Compound; Symmetry; System; Functional; Result
Sn2S3; P-3m1; on the lattice of Sn2Se3; r²SCAN+rVV10; electronic density of states near the Fermi level (within about 0.2 eV) 0.207 states/eV per atom
ScZrRuCu; P4mm; -; r²SCAN+rVV10; "electronic density of states near the Fermi level (within about 0.2 eV) 0.686 states/eV per atom; polarization-averaged intraband plasma energy 4.845 eV; in-plane Drude plasma frequency 4.646 eV; c-axis Drude plasma frequency 5.220 eV; ρ0λ averaged over transport directions 10.32 10⁻¹⁶ Ω m²; basal-plane ρλ 10.97 10⁻¹⁶ Ω m²"
Pt2Cu; P6_3/mmc; -; DFT-PBEsol; "electronic density of states near the Fermi level (within about 0.2 eV) 0.920 states/eV per atom; polarization-averaged intraband plasma energy 7.266 eV; in-plane Drude plasma frequency 7.869 eV; c-axis Drude plasma frequency 5.878 eV; ρ0λ averaged over transport directions 5.869 10⁻¹⁶ Ω m²; basal-plane ρλ 5.364 10⁻¹⁶ Ω m²"
W4VC5; P-6m2; -; DFT-PBEsol; "electronic density of states near the Fermi level (within about 0.2 eV) 0.326 states/eV per atom; GH 251.4 GPa; polycrystalline Young's modulus (Hill) 618.7 GPa; elastic stiffness constant C11 674.1 GPa; elastic stiffness constant C12 244.9 GPa; elastic stiffness constant C13 174.9 GPa"
AuCd5; P-62m; -; DFT-HSE06; electronic density of states near the Fermi level (within about 0.2 eV) 0.178 states/eV per atom
Zr2CoSi2; C2/m; +0.8% uniaxial strain along [010]; MS-PBEl; electronic density of states near the Fermi level (within about 0.2 eV) 0.686 states/eV per atom
ordered Al0.5Ga0.5; R-3m; -; DFT-HSE06; "electronic density of states near the Fermi level (within about 0.2 eV) 0.336 states/eV per atom; average band velocity magnitude at EF 16.16 10⁵ m/s"
Hf3VSi4; Pmmm; on the lattice of Ti3VSi4; MN15-L; electronic density of states near the Fermi level (within about 0.2 eV) 0.423 states/eV per atom